{"formula": "Bi₃La₄Se", "sg": "#13", "xc": "r2SCAN+rVV10", "average volume per atom [Å^3/atom]": 34.3}
{"formula": "Rh₇Nd₃Sb₄(201̄)", "sg": "#12", "xc": "r²SCAN", "γ_surf [J/m²]": 1.17}